Computed values

Cs2 F4 O2 U1 (space group #12) by r²SCAN -> average atomic basin volume of cesium from Bader analysis 34.4 Å³, average atomic basin volume of uranium from Bader analysis 14.7 Å³, average atomic basin volume of oxygen from Bader analysis 17.5 Å³, average atomic basin volume of fluorine from Bader analysis 16.5 Å³
O4 P1 Sn1 (space group #12) by r²SCAN -> average atomic basin volume of tin from Bader analysis 15.1 Å³, average atomic basin volume of phosphorus from Bader analysis 2.9 Å³, average atomic basin volume of oxygen from Bader analysis 15.4 Å³